## orthorhombic AlGaN2 in Pmc2_1, no. 26, gallium vacancy (V_Ga), in the growth that favours it most
r²SCAN with HSE06 band edges results
defect formation energy at mid-gap: 6.90 eV

## orthorhombic Bi4Se3S3 in Pmc2_1, no. 26, bismuth vacancy (V_Bi), site 2a at 0 0.09 0, in the growth that favours it most
r²SCAN+rVV10 with HSE06 band edges results
defect formation energy at mid-gap: 1.08 eV

## monoclinic RuAsTe in P2_1/c, no. 14, tellurium vacancy (V_Te), in the growth that favours it most
r²SCAN with HSE06 band edges results
remark: further charges may be stable
defect formation energy at mid-gap: 2.78 eV

## Sr3P6O6N8 in P-3, interstitial N, in equilibrium with the phases into which the crystal would decompose
r²SCAN with HSE06 band edges results
remark: further charges may be stable
defect formation energy at mid-gap: 2.69 eV

## monoclinic SnHg2Rb2Te4 in C2/m, no. 12, tin-on-mercury antisite defect (Sn_Hg), in the growth that favours it most
r²SCAN+rVV10 with HSE06 band edges results
remark: further charges may be stable
defect formation energy at mid-gap: 0.36 eV

## BN in F-43m, Ge on B's site, in the growth that favours it most
r²SCAN with HSE06 band edges results
remark: further charges may be stable
defect formation energy at mid-gap: 4.94 eV

## monoclinic Be2MgTe3 in Cc, no. 9, nickel-for-magnesium substitution (Ni_Mg), in the growth that favours it most
r²SCAN+rVV10 with HSE06 band edges results
defect formation energy at mid-gap: 0.60 eV

## Y3GaS6 in Cmc21, S vacancy, site 8b at 0.16 0.03 0.29, in the growth that favours it most
r²SCAN with HSE06 band edges results
remark: further charges may be stable
defect formation energy at mid-gap: 1.15 eV

## 2H-moly disulfide, sulfur-on-molybdenum antisite defect (S_Mo), in the growth that favours it most
r²SCAN+rVV10 with HSE06 band edges results
remark: The perfect crystal gains by a distortion that a defect or a carrier set off in another calculation, so it is probably unstable at 0 K, and these numbers are for the undistorted form
defect formation energy at mid-gap: 3.44 eV

## hexagonal Re3Ba5O15Cl in P6_3cm, no. 185, oxygen vacancy (V_O), site 12d at 0.13 0.39 0.94, in the growth that favours it most
r²SCAN with HSE06 band edges results
remark: further charges may be stable
defect formation energy at mid-gap: -0.73 eV

## monoclinic Cd2Mg2TeSe3 in C2, no. 5, aluminum-for-magnesium substitution (Al_Mg), in the growth that favours it most
r²SCAN+rVV10 with HSE06 band edges results
defect formation energy at mid-gap: -0.37 eV

## hexagonal cadmium(II) telluride (CdTe) in P6_422, no. 181, indium-for-cadmium substitution (In_Cd), in the growth that favours it most
r²SCAN+rVV10 with HSE06 band edges results
defect formation energy at mid-gap: 0.10 eV

## hexagonal MoWTe2Se2 in P-6m2, no. 187, selenium vacancy (V_Se), in the growth that favours it most
r²SCAN+rVV10 with HSE06 band edges results
remark: further charges may be stable
defect formation energy at mid-gap: 2.85 eV

## chalcopyrite SnMgAs2, arsenic vacancy (V_As), in the growth that favours it most
r²SCAN+rVV10 with HSE06 band edges results
defect formation energy at mid-gap: 1.91 eV

## rhombohedral scandium(III) iodide (ScI3) in R-3, no. 148, tellurium-for-iodine substitution (Te_I), in the growth that favours it most
r²SCAN+rVV10 with HSE06 band edges results
defect formation energy at mid-gap: 1.14 eV

## Ga2Te5 in Cmc21, Br on Te's site, site 4a at 0 0.14 0.57, in the growth that favours it most
r²SCAN+rVV10 with HSE06 band edges results
defect formation energy at mid-gap: 0.62 eV

## tetragonal Zn2GeSiP4 in I-4, no. 82, oxygen-for-phosphorus substitution (O_P), in the growth that favours it most
r²SCAN with HSE06 band edges results
defect formation energy at mid-gap: 2.47 eV

## monoclinic BaAs2 in Pc, no. 7, hydrogen at an interstitial site (H_i), in the growth that favours it most
r²SCAN+rVV10 with HSE06 band edges results
remark: further charges may be stable
defect formation energy at mid-gap: 1.15 eV

## cubic BiMg3N in Pm-3m, no. 221, magnesium vacancy (V_Mg), in the growth that favours it most
r²SCAN with HSE06 band edges results
defect formation energy at mid-gap: 1.34 eV

## cubic Ga4SbAs3 in P-43m, no. 215, carbon-for-arsenic substitution (C_As), in the growth that favours it most
r²SCAN+rVV10 with HSE06 band edges results
defect formation energy at mid-gap: 1.67 eV

## trigonal Cu2BaGeS4 in P3_121, no. 152, lanthanum-for-barium substitution (La_Ba), in the growth that favours it most
r²SCAN with HSE06 band edges results
defect formation energy at mid-gap: 0.48 eV

## tetragonal SnCd2SiAs4 in I-4, no. 82, aluminum-for-tin substitution (Al_Sn), in the growth that favours it most
r²SCAN+rVV10 with HSE06 band edges results
defect formation energy at mid-gap: 0.23 eV

## tetragonal AlSr2BaO4F in I4/mcm, no. 140, potassium-for-barium substitution (K_Ba), in the growth that favours it most
r²SCAN with HSE06 band edges results
remark: further charges may be stable
defect formation energy at mid-gap: -1.09 eV

## cubic Rh3Pa3Sb4 in I-43d, no. 220, nitrogen-for-antimony substitution (N_Sb), in the growth that favours it most
r²SCAN with HSE06 band edges results
defect formation energy at mid-gap: 3.49 eV